Relaxed structures from a DFT study of an adlayer of CN on Rh(100)

They can include metastable forms and reference structures, such as a clean host or a free molecule. Learned potentials proposed many of the starting structures, and made any amorphous part.

A slab (C14N14Rh80), relaxed in rev-vdW-DF2 with the first 48 atoms held:
108
Lattice="10.7803 0 0 0 10.7803 0 0 0 25" pbc="T T F"
Rh 0 0 6
Rh 2.695 0 6
Rh 5.39 0 6
Rh 8.085 0 6
Rh 0 2.695 6
Rh 2.695 2.695 6
Rh 5.39 2.695 6
Rh 8.085 2.695 6
Rh 0 5.39 6
Rh 2.695 5.39 6
Rh 5.39 5.39 6
Rh 8.085 5.39 6
Rh 0 8.085 6
Rh 2.695 8.085 6
Rh 5.39 8.085 6
Rh 8.085 8.085 6
Rh 1.347 1.347 7.906
Rh 4.043 1.347 7.906
Rh 6.738 1.347 7.906
Rh 9.433 1.347 7.906
Rh 1.347 4.043 7.906
Rh 4.043 4.043 7.906
Rh 6.738 4.043 7.906
Rh 9.433 4.043 7.906
Rh 1.347 6.738 7.906
Rh 4.043 6.738 7.906
Rh 6.738 6.738 7.906
Rh 9.433 6.738 7.906
Rh 1.347 9.433 7.906
Rh 4.043 9.433 7.906
Rh 6.738 9.433 7.906
Rh 9.433 9.433 7.906
Rh 0 0 9.811
Rh 2.695 0 9.811
Rh 5.39 0 9.811
Rh 8.085 0 9.811
Rh 0 2.695 9.811
Rh 2.695 2.695 9.811
Rh 5.39 2.695 9.811
Rh 8.085 2.695 9.811
Rh 0 5.39 9.811
Rh 2.695 5.39 9.811
Rh 5.39 5.39 9.811
Rh 8.085 5.39 9.811
Rh 0 8.085 9.811
Rh 2.695 8.085 9.811
Rh 5.39 8.085 9.811
Rh 8.085 8.085 9.811
Rh 1.325 1.339 11.694
Rh 6.734 1.337 11.72
Rh 9.414 1.329 11.656
Rh 4.018 1.352 11.657
Rh 1.34 4.048 11.719
Rh 4.034 4.036 11.683
Rh 9.407 4.04 11.674
Rh 6.752 4.081 11.71
Rh 1.353 6.731 11.748
Rh 4.021 6.746 11.691
Rh 9.404 6.734 11.685
Rh 1.345 9.415 11.727
Rh 4.055 9.45 11.703
Rh 6.758 9.418 11.746
Rh 9.408 9.431 11.686
Rh 6.726 6.747 11.79
Rh 2.662 0.019 13.643
Rh 5.383 0.059 13.641
Rh 0.101 2.705 13.623
Rh 2.659 2.708 13.642
Rh 5.359 2.718 13.578
Rh 0.024 5.367 13.642
Rh 0.062 8.056 13.644
Rh 0.073 10.761 13.648
Rh 8.095 2.634 13.738
Rh 5.396 5.389 13.671
Rh 5.425 8.137 13.716
Rh 2.584 5.403 13.895
Rh 7.983 5.352 13.921
Rh 2.62 8.12 13.909
Rh 8.031 8.102 13.904
Rh 8.028 0.005 14.17
C 9.47 1.366 14.557
C 3.774 3.978 14.621
C 3.865 6.748 14.621
C 9.251 6.701 14.635
C 9.39 9.39 14.635
C 3.824 9.563 14.644
C 6.715 1.528 14.732
C 9.192 3.976 14.686
C 2.592 1.19 15.226
N 10.551 1.38 15.223
N 4.9 3.983 15.187
N 10.358 4.002 15.172
N 4.978 6.731 15.224
N 10.385 6.714 15.195
N 10.513 9.404 15.221
N 4.937 9.553 15.238
N 5.586 1.45 15.274
C 7.417 5.063 15.791
C 2.041 5.233 15.781
C 7.366 8.057 15.755
C 2.148 8.271 15.817
C 7.945 0.053 16.155
N 2.595 1.818 16.23
N 7.254 4.758 16.909
N 1.864 5.08 16.926
N 7.137 8.005 16.9
N 2.031 8.436 16.968
N 7.98 0.278 17.301

A slab (C14N14Rh80), relaxed in rev-vdW-DF2 with the first 48 atoms held:
108
Lattice="10.7803 0 0 0 10.7803 0 0 0 25" pbc="T T F"
Rh 0 0 6
Rh 2.695 0 6
Rh 5.39 0 6
Rh 8.085 0 6
Rh 0 2.695 6
Rh 2.695 2.695 6
Rh 5.39 2.695 6
Rh 8.085 2.695 6
Rh 0 5.39 6
Rh 2.695 5.39 6
Rh 5.39 5.39 6
Rh 8.085 5.39 6
Rh 0 8.085 6
Rh 2.695 8.085 6
Rh 5.39 8.085 6
Rh 8.085 8.085 6
Rh 1.347 1.347 7.906
Rh 4.043 1.347 7.906
Rh 6.738 1.347 7.906
Rh 9.433 1.347 7.906
Rh 1.347 4.043 7.906
Rh 4.043 4.043 7.906
Rh 6.738 4.043 7.906
Rh 9.433 4.043 7.906
Rh 1.347 6.738 7.906
Rh 4.043 6.738 7.906
Rh 6.738 6.738 7.906
Rh 9.433 6.738 7.906
Rh 1.347 9.433 7.906
Rh 4.043 9.433 7.906
Rh 6.738 9.433 7.906
Rh 9.433 9.433 7.906
Rh 0 0 9.811
Rh 2.695 0 9.811
Rh 5.39 0 9.811
Rh 8.085 0 9.811
Rh 0 2.695 9.811
Rh 2.695 2.695 9.811
Rh 5.39 2.695 9.811
Rh 8.085 2.695 9.811
Rh 0 5.39 9.811
Rh 2.695 5.39 9.811
Rh 5.39 5.39 9.811
Rh 8.085 5.39 9.811
Rh 0 8.085 9.811
Rh 2.695 8.085 9.811
Rh 5.39 8.085 9.811
Rh 8.085 8.085 9.811
Rh 4.041 1.348 11.643
Rh 1.323 1.337 11.708
Rh 6.742 1.343 11.725
Rh 9.411 1.349 11.685
Rh 4.027 4.048 11.667
Rh 6.727 4.047 11.74
Rh 9.412 4.04 11.68
Rh 1.352 4.071 11.712
Rh 4.014 6.739 11.685
Rh 9.411 6.738 11.687
Rh 1.346 9.396 11.722
Rh 4.011 9.439 11.693
Rh 6.726 9.418 11.738
Rh 9.431 9.454 11.708
Rh 1.344 6.73 11.776
Rh 6.729 6.733 11.752
Rh 0.015 2.657 13.604
Rh 0.021 0.038 13.677
Rh 8.044 0.048 13.741
Rh 8.049 2.638 13.737
Rh 2.701 2.687 13.709
Rh 5.474 2.69 13.657
Rh 0.03 5.343 13.687
Rh 5.422 5.378 13.658
Rh 0.029 8.087 13.678
Rh 5.418 8.081 13.654
Rh 2.706 10.766 13.741
Rh 5.48 10.774 13.657
Rh 2.606 5.368 13.912
Rh 8.013 5.366 13.875
Rh 2.6 8.088 13.921
Rh 7.997 8.066 13.861
C 3.973 1.346 14.539
C 9.291 3.959 14.546
C 9.253 9.475 14.514
C 3.853 6.729 14.634
C 9.297 6.723 14.598
C 3.837 4.002 14.669
C 3.837 9.455 14.678
C 1.314 1.724 14.796
N 5.031 1.337 15.234
N 10.35 3.907 15.237
N 4.979 4.013 15.205
N 4.981 6.73 15.202
N 10.386 6.72 15.241
N 4.986 9.446 15.2
N 10.312 9.484 15.204
N 1.323 0.596 15.316
C 7.657 0.124 15.643
C 7.637 2.554 15.634
C 7.428 5.342 15.74
C 7.426 8.101 15.732
C 2.032 5.17 15.79
C 2.03 8.245 15.803
N 7.506 2.689 16.799
N 7.535 10.761 16.808
N 1.875 4.96 16.929
N 7.228 5.329 16.898
N 7.235 8.122 16.892
N 1.867 8.403 16.949

A slab (C14N14Rh80), relaxed in rev-vdW-DF2 with the first 48 atoms held:
108
Lattice="10.7803 0 0 0 10.7803 0 0 0 25" pbc="T T F"
Rh 0 0 6
Rh 2.695 0 6
Rh 5.39 0 6
Rh 8.085 0 6
Rh 0 2.695 6
Rh 2.695 2.695 6
Rh 5.39 2.695 6
Rh 8.085 2.695 6
Rh 0 5.39 6
Rh 2.695 5.39 6
Rh 5.39 5.39 6
Rh 8.085 5.39 6
Rh 0 8.085 6
Rh 2.695 8.085 6
Rh 5.39 8.085 6
Rh 8.085 8.085 6
Rh 1.347 1.347 7.906
Rh 4.043 1.347 7.906
Rh 6.738 1.347 7.906
Rh 9.433 1.347 7.906
Rh 1.347 4.043 7.906
Rh 4.043 4.043 7.906
Rh 6.738 4.043 7.906
Rh 9.433 4.043 7.906
Rh 1.347 6.738 7.906
Rh 4.043 6.738 7.906
Rh 6.738 6.738 7.906
Rh 9.433 6.738 7.906
Rh 1.347 9.433 7.906
Rh 4.043 9.433 7.906
Rh 6.738 9.433 7.906
Rh 9.433 9.433 7.906
Rh 0 0 9.811
Rh 2.695 0 9.811
Rh 5.39 0 9.811
Rh 8.085 0 9.811
Rh 0 2.695 9.811
Rh 2.695 2.695 9.811
Rh 5.39 2.695 9.811
Rh 8.085 2.695 9.811
Rh 0 5.39 9.811
Rh 2.695 5.39 9.811
Rh 5.39 5.39 9.811
Rh 8.085 5.39 9.811
Rh 0 8.085 9.811
Rh 2.695 8.085 9.811
Rh 5.39 8.085 9.811
Rh 8.085 8.085 9.811
Rh 1.342 1.336 11.717
Rh 4.032 1.339 11.66
Rh 6.733 1.336 11.717
Rh 9.422 1.339 11.66
Rh 1.342 4.054 11.718
Rh 4.032 4.051 11.66
Rh 6.732 4.054 11.718
Rh 9.422 4.051 11.66
Rh 4.012 6.74 11.682
Rh 9.402 6.74 11.682
Rh 4.012 9.43 11.682
Rh 9.402 9.43 11.682
Rh 1.341 6.741 11.763
Rh 6.732 6.741 11.763
Rh 1.341 9.429 11.764
Rh 6.731 9.43 11.763
Rh 0.014 0.018 13.648
Rh 5.404 0.019 13.648
Rh 0.113 2.695 13.645
Rh 2.683 2.695 13.645
Rh 5.503 2.695 13.646
Rh 8.073 2.695 13.646
Rh 0.015 5.373 13.648
Rh 5.405 5.372 13.648
Rh 0.015 8.085 13.662
Rh 5.406 8.085 13.662
Rh 2.583 0.021 13.906
Rh 7.973 0.021 13.906
Rh 2.584 5.369 13.905
Rh 7.973 5.369 13.906
Rh 2.587 8.085 13.918
Rh 7.978 8.085 13.918
C 3.803 1.416 14.632
C 9.192 1.416 14.633
C 3.803 3.975 14.632
C 9.193 3.974 14.632
C 3.851 6.718 14.631
C 9.242 6.718 14.631
C 3.851 9.452 14.631
C 9.242 9.452 14.63
N 4.951 1.393 15.165
N 10.341 1.392 15.165
N 4.951 3.998 15.165
N 10.341 3.997 15.164
N 4.978 6.715 15.204
N 10.37 6.715 15.204
N 4.979 9.455 15.203
N 10.369 9.455 15.203
C 2.057 0.314 15.787
C 7.447 0.309 15.786
C 2.056 5.078 15.785
C 7.449 5.079 15.788
C 2.028 8.086 15.806
C 7.416 8.085 15.805
N 1.908 0.589 16.914
N 7.298 0.582 16.914
N 1.906 4.804 16.913
N 7.3 4.802 16.915
N 1.847 8.085 16.96
N 7.234 8.085 16.959

A slab (C16N16Rh80), relaxed in rev-vdW-DF2 with the first 48 atoms held:
112
Lattice="10.7803 0 0 0 10.7803 0 0 0 25" pbc="T T F"
Rh 0 0 6
Rh 2.695 0 6
Rh 5.39 0 6
Rh 8.085 0 6
Rh 0 2.695 6
Rh 2.695 2.695 6
Rh 5.39 2.695 6
Rh 8.085 2.695 6
Rh 0 5.39 6
Rh 2.695 5.39 6
Rh 5.39 5.39 6
Rh 8.085 5.39 6
Rh 0 8.085 6
Rh 2.695 8.085 6
Rh 5.39 8.085 6
Rh 8.085 8.085 6
Rh 1.347 1.347 7.906
Rh 4.043 1.347 7.906
Rh 6.738 1.347 7.906
Rh 9.433 1.347 7.906
Rh 1.347 4.043 7.906
Rh 4.043 4.043 7.906
Rh 6.738 4.043 7.906
Rh 9.433 4.043 7.906
Rh 1.347 6.738 7.906
Rh 4.043 6.738 7.906
Rh 6.738 6.738 7.906
Rh 9.433 6.738 7.906
Rh 1.347 9.433 7.906
Rh 4.043 9.433 7.906
Rh 6.738 9.433 7.906
Rh 9.433 9.433 7.906
Rh 0 0 9.811
Rh 2.695 0 9.811
Rh 5.39 0 9.811
Rh 8.085 0 9.811
Rh 0 2.695 9.811
Rh 2.695 2.695 9.811
Rh 5.39 2.695 9.811
Rh 8.085 2.695 9.811
Rh 0 5.39 9.811
Rh 2.695 5.39 9.811
Rh 5.39 5.39 9.811
Rh 8.085 5.39 9.811
Rh 0 8.085 9.811
Rh 2.695 8.085 9.811
Rh 5.39 8.085 9.811
Rh 8.085 8.085 9.811
Rh 1.342 1.347 11.746
Rh 4.014 1.347 11.667
Rh 6.732 1.347 11.746
Rh 9.404 1.347 11.667
Rh 1.342 4.042 11.746
Rh 4.014 4.043 11.667
Rh 6.732 4.042 11.746
Rh 9.404 4.043 11.667
Rh 1.342 6.737 11.746
Rh 4.014 6.737 11.667
Rh 6.732 6.737 11.746
Rh 9.404 6.737 11.667
Rh 1.342 9.433 11.746
Rh 4.014 9.433 11.667
Rh 6.732 9.433 11.746
Rh 9.404 9.433 11.667
Rh 0.032 0 13.639
Rh 5.422 0 13.639
Rh 0.032 2.695 13.639
Rh 5.422 2.695 13.639
Rh 0.032 5.39 13.639
Rh 5.422 5.39 13.639
Rh 0.032 8.085 13.639
Rh 5.422 8.085 13.639
Rh 2.603 0 13.883
Rh 7.994 0 13.883
Rh 2.603 2.695 13.883
Rh 7.993 2.695 13.883
Rh 2.603 5.39 13.884
Rh 7.993 5.39 13.883
Rh 2.603 8.085 13.883
Rh 7.993 8.085 13.883
C 3.902 1.347 14.573
C 9.293 1.347 14.573
C 3.902 4.042 14.573
C 9.292 4.042 14.573
C 3.902 6.737 14.573
C 9.293 6.737 14.573
C 3.902 9.432 14.573
C 9.293 9.432 14.573
N 4.998 1.347 15.204
N 10.388 1.347 15.204
N 4.998 4.042 15.204
N 10.389 4.042 15.204
N 4.998 6.737 15.204
N 10.388 6.737 15.204
N 4.998 9.432 15.204
N 10.388 9.433 15.204
C 2.049 -0.001 15.762
C 7.439 -0.001 15.762
C 2.049 2.694 15.762
C 7.439 2.694 15.762
C 2.048 5.389 15.762
C 7.439 5.389 15.762
C 2.049 8.085 15.762
C 7.439 8.084 15.762
N 1.877 2.694 16.925
N 7.265 2.693 16.925
N 1.875 5.388 16.925
N 7.266 5.388 16.925
N 1.877 8.083 16.925
N 7.265 8.083 16.924
N 1.876 10.779 16.924
N 7.267 10.779 16.925

A slab (C16N16Rh80), relaxed in rev-vdW-DF2 with the first 48 atoms held:
112
Lattice="10.7803 0 0 0 10.7803 0 0 0 25" pbc="T T F"
Rh 0 0 6
Rh 2.695 0 6
Rh 5.39 0 6
Rh 8.085 0 6
Rh 0 2.695 6
Rh 2.695 2.695 6
Rh 5.39 2.695 6
Rh 8.085 2.695 6
Rh 0 5.39 6
Rh 2.695 5.39 6
Rh 5.39 5.39 6
Rh 8.085 5.39 6
Rh 0 8.085 6
Rh 2.695 8.085 6
Rh 5.39 8.085 6
Rh 8.085 8.085 6
Rh 1.347 1.347 7.906
Rh 4.043 1.347 7.906
Rh 6.738 1.347 7.906
Rh 9.433 1.347 7.906
Rh 1.347 4.043 7.906
Rh 4.043 4.043 7.906
Rh 6.738 4.043 7.906
Rh 9.433 4.043 7.906
Rh 1.347 6.738 7.906
Rh 4.043 6.738 7.906
Rh 6.738 6.738 7.906
Rh 9.433 6.738 7.906
Rh 1.347 9.433 7.906
Rh 4.043 9.433 7.906
Rh 6.738 9.433 7.906
Rh 9.433 9.433 7.906
Rh 0 0 9.811
Rh 2.695 0 9.811
Rh 5.39 0 9.811
Rh 8.085 0 9.811
Rh 0 2.695 9.811
Rh 2.695 2.695 9.811
Rh 5.39 2.695 9.811
Rh 8.085 2.695 9.811
Rh 0 5.39 9.811
Rh 2.695 5.39 9.811
Rh 5.39 5.39 9.811
Rh 8.085 5.39 9.811
Rh 0 8.085 9.811
Rh 2.695 8.085 9.811
Rh 5.39 8.085 9.811
Rh 8.085 8.085 9.811
Rh 1.342 1.347 11.745
Rh 4.013 1.347 11.667
Rh 6.731 1.347 11.745
Rh 9.403 1.347 11.667
Rh 1.341 4.042 11.745
Rh 4.013 4.043 11.666
Rh 6.732 4.043 11.745
Rh 9.403 4.043 11.667
Rh 1.341 6.737 11.745
Rh 4.013 6.738 11.667
Rh 6.732 6.737 11.745
Rh 9.403 6.737 11.667
Rh 1.341 9.433 11.745
Rh 4.013 9.433 11.667
Rh 6.731 9.433 11.745
Rh 9.403 9.433 11.667
Rh 0.031 0 13.637
Rh 5.421 -0.001 13.637
Rh 0.031 2.695 13.637
Rh 5.421 2.696 13.637
Rh 0.031 5.39 13.637
Rh 5.42 5.39 13.637
Rh 0.031 8.085 13.637
Rh 5.421 8.084 13.638
Rh 2.602 0 13.883
Rh 7.992 0 13.881
Rh 2.602 2.695 13.882
Rh 7.992 2.696 13.881
Rh 2.601 5.39 13.881
Rh 7.99 5.39 13.887
Rh 2.602 8.085 13.881
Rh 7.992 8.085 13.882
C 3.9 1.347 14.572
C 9.291 1.347 14.571
C 3.901 4.043 14.572
C 9.291 4.043 14.573
C 3.901 6.738 14.572
C 9.291 6.737 14.573
C 3.901 9.433 14.573
C 9.291 9.432 14.572
N 4.997 1.347 15.202
N 10.387 1.348 15.203
N 4.997 4.043 15.203
N 10.388 4.042 15.203
N 4.997 6.737 15.203
N 10.388 6.738 15.203
N 4.997 9.432 15.203
N 10.387 9.433 15.202
C 2.043 0.001 15.76
C 7.434 0 15.758
C 2.045 2.695 15.76
C 7.434 2.694 15.759
C 2.046 5.39 15.76
C 7.437 5.39 15.768
C 2.045 8.085 15.759
C 7.434 8.085 15.759
N 1.869 0.001 16.923
N 7.261 0 16.921
N 1.871 2.694 16.922
N 7.26 2.694 16.922
N 1.874 5.39 16.923
N 7.263 5.39 16.93
N 1.871 8.086 16.922
N 7.261 8.085 16.922
